Simulation summary

When cubic Sc2PdAu in Fm-3m is calculated with r²SCAN, the volume is 18.6 Å³/atom.